Calculated properties

DFT (r2SCAN) run on HfZr2TiSi6Se2 (space group Amm2) finished: cell volume per atom = 17.0 Å³/atom
DFT (r2SCAN) run on Mn2CoBe3 (space group #194) finished: cell volume per atom = 9.9 Å³/atom
DFT (r2SCAN) run on Sr19O18(O2)2 (space group #123) finished: cell volume per atom = 17.3 Å³/atom
r2SCAN+rVV10 run on Zn(NH2)F (space group #19) finished: cell volume per atom = 9.3 Å³/atom